Calculations on Ba2BO3I (space group P-3m1) with r2SCAN meta-GGA yield an average volume of barium atoms by Bader partitioning of 25.2 Å3, an average volume of boron atoms by Bader partitioning of 1.7 Å3, an average volume of oxygen atoms by Bader partitioning of 15.9 Å3 and an average volume of iodine atoms by Bader partitioning of 53.7 Å3.
With r²SCAN+rVV10, we obtain for AuSeCl7 (space group P2_1/c) an energy above the convex hull of 0.0 meV per atom, a cohesive energy (E_coh) of 2.25 eV atom⁻¹, a calculated density of 3.64 g/cc and a DFT+SOC formation energy of -0.513 eV atom⁻¹.
With r2SCAN meta-GGA, we obtain for RhLaN3 (space group Cmmm) a D(EF) of 0.19 per eV per atom.
Calculations on C13H9CoNO5 (space group Imma) with r²SCAN+rVV10 shifted to the HSE06 gap yield a refractive index na at 589 nm of 1.75, a nb(589 nm) of 1.87 and a refractive index along the c axis at 589 nm of 1.75.
With r²SCAN+U shifted to the HSE06 gap, we obtain for Ti3LiCs2F12 (space group R-3m) a refractive index extrapolated to infinite wavelength of 1.51, an electronic dielectric constant of 2.27, a refractive index at 589 nm of 1.52, a birefringence in the long-wavelength limit of 0.052, a refractive-index anisotropy at 589 nm of 0.053 and an Abbe number of 53.
Calculations on ZrNa2Ge2O7 (space group P-1) with r²SCAN with spin–orbit coupling yield an energy separation of the spin-split valence bands of 0.00 meV, a valence-band spin-splitting coefficient α of 0.00 eV Å, a SOC-induced conduction-band spin splitting of 0.00 meV and a conduction-band spin-splitting coefficient α of 0.00 eV Å.
Calculations on CoCaB4 (space group Pbam) with r2SCAN meta-GGA yield a mean imaginary dielectric constant ε₂ due to interband transitions at wavelengths of 800 to 2500 nm of 14.
Calculations on Ir3Mg2Ge2 (space group R-3m) with r2SCAN meta-GGA yield an ε″ (interband, 3 eV) of 9.5 and an ε″ (interband, 5 eV) of 10.
Calculations on K2LiHoCl6 (space group P21/c) with HSE06 hybrid DFT (remark: 4f levels left out) yield a calculated band-gap energy of 6.88 eV.
With r²SCAN+rVV10 shifted to the HSE06 gap, we obtain for UCuKTe3 (space group Cmcm) a refractive index extrapolated to infinite wavelength of 2.71, an electronic dielectric constant of 7.32, a refractive index at 589 nm of 3.51, a birefringence in the long-wavelength limit of 0.382, a refractive-index anisotropy at 589 nm of 1.533 and an E_onset (direct absorption, α = 1/μm) of 1.99 eV.
Calculations on Cs2OHAt (space group P2_1/m) with r²SCAN+rVV10 yield an effective mass of holes in the b direction of 0.46 m₀ and a hole mass parallel to the c-axis of 4.6 m₀.
With HSE06 hybrid DFT, we obtain for K3BiPu3S8 (space group R-3m) a calculated Eg (one spin channel) of 3.38 eV.